When PbSeSnTe [Amm2, No. 38] (+1% biaxial strain parallel to (010)) is calculated with rev-vdW-DF2, the strain energy Es is 0.802 meV/atom and the average of the two in-plane principal stresses (tension taken as positive) is 0.479 GPa. We ran PET-MAD-S 1.6 (machine-learned potential) on ordered Ba0.5Sr0.5F [R-3m, No. 166] (-1.5% biaxial strain parallel to (0001)) and found that its strain energy Es is 2.844 meV/atom and its average of the two in-plane principal stresses (tension taken as positive) is -1.081 GPa. When RhSn2 [Fm-3m, No. 225] (+1% biaxial strain parallel to (001)) is calculated with PET-MAD-S 1.6 (machine-learned potential), the strain energy Es is 1.862 meV/atom and the average of the two in-plane principal stresses (tension taken as positive) is 1.397 GPa. We ran r²SCAN on ordered InP0.4As0.4Sb0.2 [Cm, No. 8] (-0.8% axial strain in the [100] direction) and found that its strain energy Es is 0.524 meV/atom and its applied uniaxial stress (σ > 0 for tension) is -0.736 GPa. We ran EAM (force field) on CuMoTi [P4/nmm, No. 129] (-0.75% biaxial strain parallel to (100)) and found that its strain energy Es is 1.031 meV/atom and its average of the two in-plane principal stresses (tension taken as positive) is -1.485 GPa. When Ga2SSe2 [Cm, No. 8] (-1.5% biaxial strain parallel to (100)) is calculated with rVV10, the strain energy Es is 3.880 meV/atom and the average of the two in-plane principal stresses (tension taken as positive) is -1.825 GPa. When Hg4SSeTe2 [I-42m] (-1.2% uniaxial strain along [110]) is calculated with r²SCAN, the strain energy Es is 0.558 meV/atom and the applied uniaxial stress (σ > 0 for tension) is -0.479 GPa. When ordered Cs0.5K0.5MgSb0.25As0.75 [I4mm, No. 107] (-0.75% biaxial strain parallel to (001)) is calculated with PET-OMAD-S (machine-learned potential), the strain energy Es is 0.466 meV/atom and the average of the two in-plane principal stresses (tension taken as positive) is -0.348 GPa. When AgAlSe2 [P3m1, No. 156] (-0.75% axial strain in the [1-100] direction) is calculated with revTPSS, the strain energy Es is 0.302 meV/atom and the applied uniaxial stress (σ > 0 for tension) is -0.611 GPa. When CdGa4P4Se [R3m] (+3.6% shear strain between [1-100] and [11-20]) is calculated with PBEsol, the strain energy Es is 4.022 meV/atom and the shear stress is 1.670 GPa. We ran SevenNet-l3i5 (machine-learned potential) on δ-AuSn [P6_3/mmc, No. 194] ([1-100] axis strained by +3%, remaining dimensions unchanged) and found that its strain energy Es is 5.600 meV/atom and its applied uniaxial stress (σ > 0 for tension) is 2.412 GPa. When C3Mg2 [C2/m, No. 12] (+3% biaxial strain parallel to (100)) is calculated with r2SCAN+rVV10, the strain energy Es is 7.981 meV/atom and the average of the two in-plane principal stresses (tension taken as positive) is 3.877 GPa. We ran PET-OMAD-S (machine-learned potential) on SrCuO2 [Cmcm] (-3% biaxial strain in the (010) plane, other dimensions held) and found that its strain energy Es is 17.39 meV/atom and its average of the two in-plane principal stresses (tension taken as positive) is -7.158 GPa. When AgTlTe [Pnma] (-0.8% biaxial strain in the (001) plane) is calculated with r²SCAN, the strain energy Es is 0.340 meV/atom and the average of the two in-plane principal stresses (tension taken as positive) is -0.245 GPa. We ran r²SCAN on Pb5Rh4Sn3 [P-43m, No. 215] (+1.2% axial strain in the [110] direction) and found that its strain energy Es is 0.282 meV/atom and its applied uniaxial stress (σ > 0 for tension) is 0.408 GPa. When AsB2N [P-4m2, No. 115] (-1.6% axial strain in the [001] direction) is calculated with r²SCAN, the strain energy Es is 3.310 meV/atom and the applied uniaxial stress (σ > 0 for tension) is -6.690 GPa.